Simulation summary

When WPt₁₂Cu₃ (P4/mmm) is calculated with r²SCAN, the imaginary dielectric function ε2 (interband only) at 0.5 eV is 159, the imaginary dielectric function ε2 (interband only) at 0.75 eV is 126, the imaginary dielectric function ε2 (interband only) at 1 eV is 81, the imaginary dielectric function ε2 (interband only) at 1.25 eV is 53, the imaginary dielectric function ε2 (interband only) at 1.5 eV is 44 and the imaginary dielectric function ε2 (interband only) at 2 eV is 24.